Q: What does r2SCAN+rVV10 give for the band of the bend of SiH bonded to three Si (4 modes per cell) beside the reacting site before the step BH3(g) → BH2* + H* (at two bonded surface atoms (bare Si and bare Si)) on otherwise hydrogen-covered silicon (110) face (1.3 nm² supercell) (remark: not checked against measurements)?
A: The IR band intensity per simulation cell (electric field along the surface normal) is 2.5 km/mol.

Task: estimate the transition-state theory on PBE0-D3(BJ) on r2SCAN+rVV10 geometries result for one H2O molecule in amorphous GeO2 (remark: not checked against measurements; a learned potential made the glass; uncertain by an order of magnitude or more; a real film may be far more permeable; in some cells what the saddle joins is unconfirmed, or one of the path's saddles is unconfirmed, so the barrier may be too low, or a lower path may be missing, or the gas only turns or shifts at the saddle).
Answer: log10 permeability in mol/(m s Pa) at 200 °C (dilute-gas limit, median of 5 cells) -16.0 and log10 permeability in mol/(m s Pa) at 400 °C (dilute-gas limit, median of 5 cells) -15.7

Q: What does r2SCAN give for an In atom (with a share of the trapped electrons; neighbours O at 2.14, 2.31, 2.38, 2.38 and 2.39 Å; nearest metal Ga at 2.66 Å; 1.99 Å from the defect) at an O vacancy (charge 0; the missing O was bonded to 1 In and 2 Ga; nearest metals Ga at 1.4 Å, In at 2.0 Å, Ga at 2.7 Å, Ga at 2.9 Å and Ga at 3.3 Å) in amorphous indium gallium oxide with an atomic In:Ga ratio of 1:5 (remark: a learned potential made the glass)?
A: The s-electron gain inside the atomic sphere vs. the same atom with no defect is 0.13.

Task: estimate the harmonic transition-state theory on r2SCAN+rVV10//rev-vdW-DF2 result for Mo(CO)2* dissociation to Mo(CO)* + CO* on Mo5Si3(110)-Si (remark: the same calculation in rev-vdW-DF2 missed its lab check on barriers; only an estimate, as no saddle converged).
Answer: log10(k_f/s⁻¹) at 200 °C 5.4, log10(k_f/s⁻¹) at 300 °C 6.7, log10(k_f/s⁻¹) at 400 °C 7.5 and log10 of the reverse rate constant in s⁻¹ at 300 °C, per site at unit coverages 6.5

Task: estimate the r2SCAN result for an O atom (bonded to 1 In and 2 Ga; 2.63 Å from the defect) at interstitial H (charge -1; as a hydroxyl; nearest metals Zn at 2.3 Å, Zn at 2.5 Å, Ga at 2.6 Å, Ga at 2.6 Å and Zn at 2.7 Å) in a-InGaZnO (In:Ga:Zn = 1:3:6) (remark: such values missed their lab check; a learned potential made the glass; it may ionize in a larger cell; metals trap two of the electrons, and in HSE06 such forms are almost never as stable as charge +1).
Answer: electric quadrupole coupling constant C_Q of the O-17 nucleus 5.10 MHz and asymmetry η_Q of the quadrupole coupling tensor 0.36

Q: What does PBEsol give for Cu at the Σ3 symmetric tilt GB (coherent twin, plane (112), axis [1-10]) in bcc W (solute coverage 1.36 atoms/nm²) (remark: the same calculation in r2SCAN missed its lab check)?
A: The minimum segregation energy over all sites, relative to the most stable bulk W site (negative if bound) is -0.38 eV.

Q: What does HSE06 give for the (Mg(Al) + C(O)) complex in alpha-aluminum oxide (charge 0, spin 1/2, about C1 symmetry, nucleus: Al with 5 O at 1.87 to 1.98 Å and 1 C at 1.94 Å, 1.94 Å from the atom with the most spin) (remark: the isotropic part lacks core polarization)?
A: The aluminum-27 A-tensor principal value closest to zero is -37.3 MHz, the intermediate-magnitude principal component of A(²⁷Al) is -37.9 MHz and the ²⁷Al principal hyperfine constant A_ii (largest in magnitude) is -39.0 MHz.

Q: What does r2SCAN+rVV10 give for a 2-atom Al cluster on hydroxylated monoclinic HfO2(-111), with 2.3 terminal OH and 2.3 bridging OH per nm² (lowest flat-lying form)?
A: The r_min(Al-Al) within the cluster is 2.53 Å, the closest contact with a surface O atom is 1.82 Å, the q_B(cluster) is 1.00 e, the cluster net spin magnetic moment from Hirshfeld analysis is 0.0 Bohr magnetons and the adhesion energy of the cluster to the support, without cluster relaxation energy (positive = attractive) is 3.06 eV.

Task: estimate the RPBE//r2SCAN+rVV10 result for the etch reaction CuCl(s) + NMe3(g) → CuCl(NMe3)(g) of bulk solid phase of CuCl (F-43m) (remark: only r2SCAN+rVV10 has a lab check's verdict).
Answer: net reaction energy per atom removed -0.21 eV

Task: estimate the RPBE//rev-vdW-DF2 result for SiH2I2* scission to SiH2I* + I* over Ni-terminated δ-phase Ni2Si (100) (lattice axes b < a < c) carrying 2.9 preadsorbed CH2CHCH2 per nm² (1.05 nm² surface supercell) (remark: the barrier may be too high, as the path starts above the reactants' lowest state; the saddle has no imaginary mode on a rigid slab; the layer rearranges into a higher form than its reference, and a lower one may exist; the barrier may be too low, as DFT didn't follow the whole path).
Answer: E_a,app (from the gas-phase reactant) 1.23 eV and TS energy shift, covered minus clean surface, gas-referenced 2.31 eV

Q: What does RPBE//rev-vdW-DF2 give for H transfer to the surface (SiHCl3* → SiCl3* + H*) on the Si-terminated Mo3Si(110) slab with a preadsorbed N layer of 11.8 atoms nm⁻² (1.35 nm² surface supercell) (remark: not checked against measurements; the surface itself rearranges; the layer rearranges into a lower form than its reference; the layer rearranges into a higher form than its reference, and a lower one may exist; the layer has a lower arrangement that the search missed; may include a further rebuilding of the surface)?
A: The ΔE of reaction with adsorbates at infinite separation is -1.41 eV.

Q: What does LAK on r2SCAN geometries give for an O atom (bonded to 2 In and 1 Ga; 2.58 Å from the defect) at interstitial H (charge -1; as H on metal; nearest metals Ga at 1.7 Å, In at 2.3 Å, Ga at 2.9 Å, Ga at 3.2 Å and In at 3.3 Å) in amorphous indium gallium oxide with an atomic In:Ga ratio of 3:1 (remark: such values missed their lab check; a learned potential made the glass; usually not the lowest form at this charge)?
A: The electric quadrupole coupling constant C_Q of the O-17 nucleus is 5.73 MHz.

Task: estimate the transition-state theory on rev-vdW-DF2//r2SCAN+rVV10 result for the reaction N-H* + Ti(NMe2)4 → N-Ti(NMe2)3* + HNMe2 (first ligand exchange) on (10-10)-oriented AlN functionalized with a single NH2 at every surface Al site and a single H at every surface N site (0.93 nm² surface cell) (remark: r2SCAN+rVV10 missed its lab check on barriers; other bonds change too; the products lie above the transition state).
Answer: log10 of the rate constant (s⁻¹) for reaction from the adsorbed state at 100 °C 4.0, log10 of the rate constant (s⁻¹) for reaction from the adsorbed state at 200 °C 5.6, log10 of the rate constant (s⁻¹) for reaction from the adsorbed state at 300 °C 6.6 and log10 of the rate constant (s⁻¹) for reaction from the adsorbed state at 400 °C 7.3

Q: What does r2SCAN+rVV10 give for perovskite-phase SrTiO3 with Ba occupying 1 of the Sr sites and Hf occupying 1 of the Ti sites in 8 formula units (one quasi-random cell, stress-free, space group R3, pseudocubic axes a ≤ b ≤ c) (remark: this method missed its lab check; the cell is polar, so this may be a frozen ferroelectric's response; omits the quantum motion that keeps real SrTiO3 non-polar)?
A: The ω_soft (E ∥ a) is 158 cm^-1, the ω_soft (E ∥ b) is 158 cm^-1, the polar soft-mode frequency ω_SM along c is 158 cm^-1, the relative weight of the soft mode in the phonon part of the permittivity (E ∥ a) is 0.14, the soft-mode fraction of the ionic dielectric constant along b is 0.14 and the fractional soft-mode contribution to ε_ion along c is 0.14.

Task: estimate the PBEsol ΔSCF on r2SCAN+rVV10 geometries result for a C atom (bonded to F, and to 2 Si and 2 Ti of the surface) of intact adsorbed CF on TiSi2(001) (Strukturbericht C54, clean surface) (adsorption density 0.64 nm⁻²) (remark: its lab check passed, but had no case like this; the thin slab distorts; the surface is metastable, as it has a lower form; at best metastable, as a reacted form is lower).
Answer: E_B(C 1s) (E_F = 0, calibrated to one experimental line) 284.95 eV

Task: estimate the RPBE on r2SCAN geometries result for vacancy-mediated migration of zirconium in tetragonal iridium dioxide (P42/mnm, #136) (substitutional on the Ir site, paired with an Ir vacancy, chemical potentials limited by the elemental phases or spontaneous vacancy formation, competing compounds neglected) (remark: the same calculation in r2SCAN missed its lab check; a structure wasn't relaxed in its final electronic state; diffusion in real samples may be far faster).
Answer: Q with thermal equilibrium vacancies (Ir-rich limit) 6.25 eV and Q with thermal equilibrium vacancies (O-rich limit) 4.43 eV

Q: What does PBEsol give for the band of the skeletal bend at Si bonded to two C, N and O (mixed with the Si-N stretch of N bonded to two C and Si; skeletal bend at N bonded to two C and Si; one mode per cell) at the reacting site after the step O-H* + SiMe3(NC4H8) → O-SiMe2(NC4H8)* + CH4 on α-cristobalite SiO2(101) slab bearing 4.9 single silanols (≡Si-OH) per square nanometer of surface (1.6 nm² supercell) (remark: such values missed their lab check in r2SCAN+rVV10; the product may have lower forms; less sure, as it couples to atoms that were held)?
A: The harmonic vibrational frequency is 436 cm^-1.

Task: estimate the HSE06 ΔSCF on r2SCAN+rVV10 geometries result for an N atom (bonded to 2 C and Si) of intact adsorbed SiMe2(NMe2)2 on clean (110) surface of In0.5Ga0.5As (adsorption density 0.69 nm⁻²) (remark: not checked against measurements; the alloy is an ordered stand-in).
Answer: nitrogen 1s core-level shift (CLS) vs. the N atom with 2 C and one Si as nearest neighbours in the free SiMe2(NMe2)2 molecule 0.00 eV

Q: What does ωB97M-V/SMD//B3LYP-D4 with 12 explicit outer waters plus a DLPNO-CCSD(T) correction found without them give for the acid–base equilibrium [Hf(C2H5NO2)(OH)2(H2O)3]²⁺ ⇌ H⁺ + [Hf(C2H4NO2)(OH)2(H2O)3]⁺ in aqueous medium (ligand, in any protonation state: glycinate) (remark: the same calculation in ωB97M-V/SMD missed its lab check; the method's mean absolute error on like measurements is 1.9 log units)?
A: The acid dissociation constant (pKa) at 25 °C is 4.6.

Task: estimate the PBEsol on HSE06 geometries result for the (V(Mg) + Ga(Mg)) complex in magnesia (charge 0, spin 1/2, about Cs symmetry, nucleus: O with 6 Mg at 2.08 to 2.14 Å, 2.94 Å from the atom with the most spin, mean of 2 alike) (remark: HSE06, which gave the structure, may spread the hole too far).
Answer: ¹⁷O hyperfine coupling (A_xx + A_yy + A_zz)/3 -1.12 MHz, axial component of the ¹⁷O hyperfine tensor, (A∥ − A_iso)/2 -5.64 MHz, ¹⁷O quadrupole coupling constant -0.65 MHz and Voronoi atomic spin population ρ 0.035 electrons

Q: What does ωB97X-D3(BJ) give for gaseous TaH3Cl2?
A: The permanent electric dipole moment (μ) is 1.25 D.

Q: What does rev-vdW-DF2 on r2SCAN+rVV10 geometries give for single Ca atom on freestanding 1H-WS2 monolayer with two adjacent S vacancies in the top S layer (remark: not checked against measurements)?
A: The out-of-plane diffusion barrier across the sheet from the top side, from the landing site is 6.98 eV and the penetration barrier from below, relative to the landing site is 7.19 eV.

Task: estimate the HSE06 ΔSCF on r2SCAN+rVV10 geometries result for a Zr atom (bonded to 4 Cl, and to 2 N of the surface) of intact adsorbed ZrCl4 on (10-10) surface of β-Si3N4 with NH2 and NH coverages of 4.5 and 4.5 nm⁻² (adsorption density 0.76 nm⁻²) (remark: its lab check passed, but had no case like this; its calibration, in a metal, may not carry over; less sure for a transition metal in a compound).
Answer: Zr 3d5/2 BE (vs. E_vac of the adsorbate-free surface, one-point calibration to experiment) 186.25 eV

Task: estimate the rev-vdW-DF2 result for atomic I adsorbed on Al-terminated θ-CuAl2(001) precovered with 6.2 C2H5 per nm² (1.46 nm² surface supercell) (remark: this method missed its lab check on clean surfaces; the surface itself rearranges; the layer has a lower arrangement that the search missed).
Answer: ΔE_ads (negative for stable adsorption) -2.05 eV and adsorption energy penalty vs. the clean surface (positive = weaker binding) 0.80 eV

Q: What does TASK give for a Si dangling bond (backed by three C) with B in place of the Si near the interface of nitrided SiO2 on the polar faces of 4H-SiC (0.7 Å deep on the 4H-SiC side of interface 1, nitrided SiO2/Si-face 4H-SiC(0001)) (remark: one site in one model; shallow levels aren't counted)?
A: The stable charge state across the 4H-SiC band gap is 0.00 e.

Q: What does ωB97M-V//r2SCAN+rVV10 give for the reaction H2S(g) → SH* + H* (dissociative adsorption; SH goes to the In atom and H to the As atom) at two bonded surface atoms (bare In and bare As) on bare InAs(110) (surface cell area 1.57 nm²) (remark: r2SCAN+rVV10 missed its lab check on barriers)?
A: The activation energy with respect to the adsorbed reactant is 1.19 eV, the transition-state energy relative to the separated reactants is 0.47 eV and the reverse activation energy is 1.32 eV.

Task: estimate the RPBE on rescaled rev-vdW-DF2 geometries result for one Ni atom replacing one Al atom 2.9 Å under the Al-terminated (100) face of NiAl (remark: the same calculation in rev-vdW-DF2 missed its lab check on pure metals).
Answer: energy of segregation from the corresponding site 5.7 Å deep to this site (negative if favorable) -0.30 eV

Task: estimate the RPBE//rev-vdW-DF2 result for the reaction SiH3CH3* → CH3* + SiH3* on Si-terminated tetragonal MoSi2(112) precovered with 5.6 I per nm² (1.24 nm² cell) (remark: the surface itself rearranges; the barrier may be far too high, as the path may not begin at the reactant's lowest pose; the layer rearranges into a higher form than its reference, and a lower one may exist; the search may have missed a lower arrangement of the layer).
Answer: reverse activation barrier from the separately adsorbed products 1.79 eV

Task: estimate the LAK with a full core hole on r2SCAN geometries result for a hydroxyl's O at interstitial H (charge +1) in amorphous indium gallium oxide with an atomic In:Ga ratio of 1:1 (remark: such values missed their lab check; a learned potential made the glass; some sites include a lasting rearrangement of the glass).
Answer: O K-edge absorption onset shift relative to the same atom without the defect, maximum over 32 sites 2.72 eV, SD (1σ) of the shift in O K-edge XANES onset energy over 32 sites 0.42 eV, average defect-induced shift in the absorption onset of the O K edge, same atom with and without the defect, for the 5 absorbing sites bonded to 2 In 2.23 eV, mean shift of the O K-edge absorption onset for the 9 sites coordinated by 2 In and 1 Ga, relative to the same atom in the defect-free structure 1.96 eV, average defect-induced shift in the absorption onset of the O K edge, same atom with and without the defect, for the 5 absorbing sites bonded to 3 In 2.22 eV and mean shift of the O K-edge absorption onset for the 9 sites coordinated by 1 In and 1 Ga, relative to the same atom in the defect-free structure 1.72 eV

Q: What does r2SCAN+rVV10 give for the band of the Mo-Cl stretch of Cl bonded to Mo (one mode per cell) at the reacting site after the step MoO2Cl2 → MoO2Cl* + Cl* on pristine Co(0001) (0.8 nm² supercell) (remark: such values missed their lab check in r2SCAN+rVV10; the product may have lower forms)?
A: The harmonic vibrational frequency is 403 cm^-1.

Task: estimate the RPBE on rescaled r2SCAN geometries result for interstitial B in Pd2Si (P-62m) (most stable site, B taken from B2H6 with release of H2) (remark: not checked against measurements).
Answer: E_sol (no ZPE) 1.11 eV and dissolution energy with r2SCAN zero-point correction 0.76 eV

Q: What does HSE06+D3(BJ)//r2SCAN+rVV10 give for W_4/h-La2O3(0001) (bare) (before reaction with the surface) (remark: the same calculation in r2SCAN+rVV10 missed its lab check)?
A: The ΔE(upright or heaped − flat-lying) is 0.84 eV.